Computed values

crystal; space group; case; theory; remark; result
magnesium aluminum oxide; Fd3̄m, #227; decohesion between adjacent (100) planes, spinel structure, a corrugated cut whose sides interlock by 0.22 Å, with O outermost on both sides; PBEsol on rescaled r2SCAN geometries; "not checked against measurements; the slab may have begun to change phase, so it may depend on the thickness"; Griffith work of fracture after relaxation in a 1×1 in-plane cell (both fracture surfaces together) 4.08 J/m2
(111)-oriented bixbyite Y₂O₃ with a bare surface; -; "surface Y atom (bonded to 5 O; 0.8 Å below the surface's top heavy atom; one of 12 alike)"; r2SCAN ΔSCF on r2SCAN+rVV10 geometries; "its lab check passed, but had no case like this; less sure for a transition metal in a compound"; "Y 3d5/2 CLS relative to the substrate component 0.03 eV; initial-state component of the Y 3d5/2 binding energy shift with respect to the substrate line -0.08 eV; final-state (screening) contribution to the Y 3d5/2 binding energy shift from the substrate line 0.11 eV"
the reaction N2H4* + I* → NH2NH* + HI* on Mo(110); -; -; optB88-vdW//rev-vdW-DF2; not checked against measurements; reaction energy at infinite separation of the adsorbed species 1.19 eV
SiO⁻ + F dissociation channel of electron attachment to an isolated SiOF molecule; -; -; PBE0-D3(BJ)//ωB97X-D3(BJ); not checked against measurements; thermodynamic threshold (T = 0 K) 3.41 eV
(001)-oriented SnF₄ surface; -; reaction Sn* + 4 F* + HCl(g) → Sn vacancy + SnF3Cl(g) + HF(g) at a top Sn atom (originally bonded to 6 F), A = 1.65 nm² per surface cell; rev-vdW-DF2//r2SCAN+rVV10; r2SCAN+rVV10 missed its lab check on which materials etch; overall reaction energy per removed atom 2.86 eV
4H-silicon carbide; -; C-site Cl, 4H polytype, charge +2, spin 1/2, on the hexagonal site of C, about Cs symmetry, nucleus: Si with 4 C at 1.88 to 1.90 Å and 1 Si at 2.62 Å, 2.62 Å from the atom with the most spin, mean of 2 alike; PBEsol on HSE06 geometries; -; atomic spin population (Voronoi partitioning) 0.043 electrons
amorphous phase of InGaZnO₄ (3 K/ps quench); -; "In atom (with a share of the trapped electrons; neighbours O at 2.08, 2.22 and 2.28 Å; nearest metal Zn at 2.75 Å; 3.24 Å from the defect) at interstitial H (charge -1; as a hydroxyl; nearest metals Zn at 2.5 Å, Zn at 2.6 Å, Ga at 2.7 Å, Zn at 2.8 Å and Ga at 3.2 Å)"; HSE06 on r2SCAN geometries; "such values missed their lab check, which had only other elements; a learned potential made the glass; metals trap two of the electrons, and in HSE06 such forms are almost never as stable as charge +1; includes a lasting rearrangement of the glass"; "¹¹⁵In nuclear quadrupole coupling constant (C_Q) -468 MHz; EFG tensor asymmetry 0.68"
the aqueous cleavage of the Si-O bond of Si(OH)3-OTi(OH)3 (a cluster model of a silicate of Ti) by water; -; 3 further explicit waters, in pure water, associative path; ωB97M-V/C-PCM//B3LYP-D4; "this method missed its lab check; the metal has fewer neighbors than in many solids, so may react far more easily than its film; the metal may hold too few waters; forms with a further bridge, which can be much lower, were left out"; "ΔG‡ at 25 °C (maximum rise in G from the reactants or any prior minimum) 68.8 kJ/mol; log10 k (Eyring, per bond, k in s⁻¹, 25 °C, pure water) 0.7"
H_i defect in amorphous In-Zn oxide, cation ratio In:Zn = 2:1; -; model 2 (168 atoms/cell); HISS; "a learned potential made the glass; not checked against measurements"; "position of the (+1/-1) defect level below the bottom of the conduction band (energetically most favourable site for each charge, hydride centres only at -1) -0.94 eV; depth of the thermodynamic transition level ε(+1/-1) below the CBM, using the most stable site for each charge -0.51 eV"
zinc-blende GaAs; F-43m; N on As's site next to O on As's site, charge +1, atom: Ga with 1 N at 1.97 Å and 2 As at 2.45 Å, 2.0 Å from the defect; HSE06 ΔSCF on r2SCAN geometries; "such values missed their lab check, which had only other elements; one k-point can split like atoms by about 0.3 eV"; Ga 2p core-level shift (CLS) referenced to the ideal bulk crystal 1.17 eV
[Ge(OH)₆]²⁻(aq) + H₂O₂(aq) ⇌ [Ge(HO₂)(OH)₅]²⁻(aq) + H₂O; -; ligand, in any protonation state: peroxide; ωB97M-V/SMD//B3LYP-D4 with 12 explicit outer waters; not checked against measurements, and ωB97M-V/SMD's mean absolute error on binding constants is 1.8 log units; "logarithmic equilibrium constant log K at 25 °C 3.3; standard-state reaction Gibbs free energy (25 °C) -18.8 kJ/mol"
hydrogenated amorphous silicon carbonitride (SiCN:H) with 39% H (modelled as Si36N22C28H54); -; reaction Si-N + NH3 → Si-NH2 + H-N of one molecule with one Si-N bond, lowest found in a search over such bonds; PBE0-D3(BJ) on r2SCAN+rVV10 geometries; "the same calculation in r2SCAN+rVV10 missed its lab check on reaction energies; the glass is a bond-switching model"; energy of the product minus that of the free molecule plus the empty glass -1.15 eV